r2SCAN gives tetragonal La4Co2Rh (I-42d) an electrons per atom (filled shells, Rh 4d) of 8.4 and a band centre from the Fermi level (filled shells, Rh 4d) of -2.36 eV.